Formula, Space group, lab value, Functional, Modulus of rigidity (G) [GPa], Young's modulus [GPa]
beta-vanadia, P2₁/m, -, r2SCAN+D4, 44, 106
C15 Pt₂Na, Fd-3m, -, r2SCAN, 73, 187
Sr-La-Cd compound SrLaCd, I4/mmm, -, r2SCAN, 12, 31
orthorhombic calcium fluoride, -, "CaF2 (Fm-3m): shear modulus 42.6 GPa (298 K, Hill average of single-crystal elastic constants, ultrasonic), Young's modulus 96.5 GPa (single crystal)", r2SCAN, 36, 95
Ba6ZrO8, Fm-3m, -, r2SCAN, 41, 106
silicon monotelluride, Pnma, -, r2SCAN+D4, 13, 33
wurtzite-derived zinc antimony nitride, Cmc2₁, -, r2SCAN, 70, 181
Mg-Sn compound Mg₇Sn, P-6m2, -, r2SCAN, 17, 46
MgIr3, P63/mmc, -, r2SCAN, 73, 199
lithium titanium sulfide (Li₈TiS₆), P6₃cm, -, r2SCAN, 21, 53
Tb3Al, Pm-3m, -, r2SCAN, 35, 86
In2AlBi3, I-4m2, -, r2SCAN+rVV10, 19, 50
strontium platinum oxide (SrPt₃O₆), Cmmm, -, r2SCAN+rVV10, 63, 172
rubidium copper selenide (RbCu₄Se₃), P4/mmm, -, PBEsol, 17, 46
SrSnP₂O₈, C2/c, -, r2SCAN, 46, 115
KTa2Se4, Pm, -, PBEsol, 22, 54
Fe4Ti2O9, P1, -, r2SCAN+U, 71, 190
Ta-Mn-Fe compound Ta₂MnFe₃, P6₃/mmc, -, r2SCAN, 103, 260
silver fluoroborate, Pnma, -, r2SCAN+rVV10, 14, 39
ScTi3N4, Cmmm, -, r2SCAN, 194, 471
Sr2Pd2Sn, Fdd2, -, r2SCAN, 23, 59
Sr-Mg-Zn compound Sr₃MgZn₃, Cmcm, -, r2SCAN, 11, 29
MoSi2-type Pd₂Hf, -, -, r2SCAN, 43, 120
BaHfB₂O₆, R-3, -, r2SCAN, 43, 113